When the gas-phase protolysis Ni(CH2CHCH2)Cp + H2O2 → Ni(OOH)Cp + CH3CHCH2 is calculated with ωB97M-V//ωB97X-D3(BJ), the Eckart tunneling factor at the highest transition state (100 °C, triplet path) is 2.9, the Eckart tunneling factor at the highest transition state (200 °C, triplet path) is 1.9, the Eckart tunneling factor at the highest transition state (300 °C, triplet path) is 1.5 and the Eckart tunneling factor at the highest transition state (400 °C, triplet path) is 1.4. When the gas-phase insertion WH2Cp2 + SiF2 → WH(SiHF2)Cp2 is calculated with ωB97M-V//ωB97X-D3(BJ), the Eckart tunneling factor at the highest transition state (100 °C) is 1.5, the Eckart tunneling factor at the highest transition state (200 °C) is 1.3, the Eckart tunneling factor at the highest transition state (300 °C) is 1.2 and the Eckart tunneling factor at the highest transition state (400 °C) is 1.1.